{"compound": "Ba8Pt2AuIn", "space_group": "P2/m", "method": "DFT-r2SCAN", "energy of formation [eV per atom]": -0.55}